[r2SCAN+SOC] TaCuGe in I4/mmm: heat of formation = -0.20 eV atom⁻¹
[DFT-PBEsol] GaInCu₂S₄ in I4̄2m (remark: without LO-TO splitting): highest optical phonon frequency at Γ = 357 1/cm
[MACE-MPA-0 (machine-learned potential)] MgLaPt2Al2 in P-3m1: single-crystal elastic constant C44 = 26.98 GPa, νH = 0.321, longitudinal acoustic velocity (polycrystalline average) = 3.958 km/s, transverse sound velocity vt of the polycrystalline aggregate = 2.034 km/s, Debye temperature (elastic) = 249.7 K
[rev-vdW-DF2] Pt₂CdSi₂ in C2/m (remark: without LO-TO splitting): highest optical phonon frequency at Γ = 402 1/cm
[DFT (r2SCAN)] AgSnGaF6 in P312: theoretical band-gap energy = 3.07 eV
[MS1] YKFr₂I₆ in Fm3̄m (remark: doubtful): directionally averaged hole effective mass (harmonic mean) = 1.472 mₑ
[DFT (r2SCAN)] Au4Li in I4/mmm: ρ = 15.87 g cm⁻³, average nearest-neighbour interatomic distance = 2.776 Å, unit-cell parameter a = 2.805 Å, cell parameter along the c axis = 21.13 Å, mean Li-site bond distance (CN = 12) = 2.772 Å
[rSCAN] InRuLi₂ in F4̄3m: D(E) averaged from about 0.2 eV below to about 0.2 eV above EF = 0.501 states/eV per atom, mean Fermi velocity ⟨vF⟩ = 4.554 10⁵ m/s
[DFT (r2SCAN)] CdGa₂O₄ (cadmium gallium oxide) in P4̄2m, ε_biax = -1.2% in the (001) plane: static relative permittivity = 7.6
[DFT-PBEsol] Au₃Zr₂Mg in P4/mmm (remark: doubtful): c-axis Drude plasma frequency = 4.265 eV
[DFT-PBEsol] ZnCdMgSe₃ in Imm2: lowest zone-center optical phonon frequency (negative if imaginary) = 44.95 1/cm
[DFT-PBEsol] AlGd₃C in Pm3̄m, ε_biax = -2.4% in the (001) plane: mean atomic volume = 22.3 Å^3/atom
[DFT-PBEsol] NiSr₂O₂F₂ in I4/mmm: mean atomic volume = 13.8 Å^3/atom
[DFT (r2SCAN)] ScCd2 in P6/mmm, on the lattice of YCd2: D(E) averaged from about 0.2 eV below to about 0.2 eV above EF = 0.821 states/eV per atom, mean Fermi velocity ⟨vF⟩ = 4.656 10⁵ m/s, ħω_p (directional average) = 4.983 eV, Drude ħω_p (ab-plane component) = 4.497 eV, c-axis Drude plasma frequency = 5.835 eV, direction-averaged ρλ = 11.38 10⁻¹⁶ Ω m²
[DFT (r2SCAN)] CsCdTlF4 in I4mm: ρ = 6.181 g cm⁻³, average nearest-neighbour interatomic distance = 2.399 Å, unit-cell parameter a = 4.436 Å, cell parameter along the c axis = 14.36 Å, mean Cd-site bond distance (CN = 6) = 2.215 Å
[hybrid DFT (HSE06)] NbMnRu2 in P4/mmm: heat of formation = -0.39 eV atom⁻¹
[MEAM (force field)] VPd7 in I4/mmm, +1% uniaxial strain along [110]: mean atomic volume = 14.6 Å^3/atom
[hybrid DFT (HSE06)] BaCoSiO6 in P312 (remark: not the ground state): single-crystal elastic constant C33 = 160.8 GPa, single-crystal elastic constant C44 = 39.16 GPa, maximum local spin moment = 1.912 μB, νH = 0.341, longitudinal acoustic velocity (polycrystalline average) = 6.074 km/s, transverse sound velocity vt of the polycrystalline aggregate = 2.983 km/s
[DFT (r2SCAN)] Ga3Al2P2Bi3 in R3m: mean atomic volume = 27.0 Å^3/atom
[hybrid DFT (HSE06)] SrGeSe₂ in Cm: theoretical band-gap energy = 1.79 eV
[DFT-PBEsol] high-pressure clinoenstatite (MgSiO3) in C2/c, -2.25% biaxial strain in the (001) plane, other dimensions held: total energy per atom referenced to zero strain = 9.628 meV/atom, average of the two in-plane principal stresses (tension taken as positive) = -7.196 GPa
[PET-OMat-S (machine-learned potential)] In₂YCsI₆ in R3: K0 = 9 GPa
[DFT-PBEsol] LuRbTe₂ in R3̄m: lowest zone-center optical phonon frequency (negative if imaginary) = 63.23 1/cm, average ε∞ = 6.922, n∞ (orientational average) = 2.631, Δn (ne − no) = -0.447
[HISS] Lu2Pt2Al in Immm, on the lattice of Lu2Ni2Al: D(E) averaged from about 0.2 eV below to about 0.2 eV above EF = 0.372 states/eV per atom